DFT results

Formula  Space group  System  Method  EPC constant λ  Electron MFP at 300 K [nm]
ordered Hf0.75Zr0.25  Cmmm, orthorhombic  -  r2SCAN  1.037  2.254
Mo2TaHf  Fm-3m, cubic  -  r2SCAN  0.746  4.654
AlTa  P21/m, monoclinic  -  PBEsol  0.579  6.639
TiGeSi  Fdd2, orthorhombic  -  r2SCAN  0.322  10.99
NiPtSi  P3m1, trigonal  ε_[1-100] = +3.6%, uniaxial  PBEsol  0.284  9.702
TiVGe2Si2  F222  on the lattice of TiNbGe2Si2  r2SCAN  0.291  10.05
MoW2V2Ta  Amm2, orthorhombic  same cell size and shape as TaNb2W2Mo  r2SCAN  0.688  4.590
WN  Pm-3m  -  r2SCAN  0.562  6.474